Simulation summary

crystal	space group	system	method	remark	result
ZrS2I2	-	Cl substituting for I in a sheet, 1 in 12	DFT-HSE06	-	electron affinity (EA) 4.35 eV
CrTi₂Te₄	#12	-	PBEsol+DMFT	-	largest long-lived d-shell local moment in the paramagnetic state 3.542 Bohr magnetons; maximum equal-time d-shell moment 3.754 Bohr magnetons
TiW₄	#87	-	MS-PBEl	-	D(E) averaged from about 0.2 eV below to about 0.2 eV above E_F 0.562 states/eV per atom
Zr₃TiFe₂As₃	#38	-	DFT-PBEsol	-	heat of formation -0.88 eV/atom
LuScCl₄Br₂	#5	-	LDA (VWN)	doubtful: it includes the strain energy of another functional's geometry	ScCl₂Br–LuCl₂Br mixing energy (C2/m endmembers as reference) 1.818 meV/atom
Ta₂VCr	#123	-	DFT-r2SCAN	-	mean atomic volume 15.2 Å³/atom
HfNb₂P	#63	-	TM	-	D(E) averaged from about 0.2 eV below to about 0.2 eV above E_F 0.433 states/eV per atom
Sr₂Mg₅In₃	#115	neutral antisite In on the Mg sublattice (site 4 of 4), 30 atoms/cell	DFT-r2SCAN	-	D(E) averaged from about 0.4 eV below to about 0.4 eV above E_F 0.455 states/eV per atom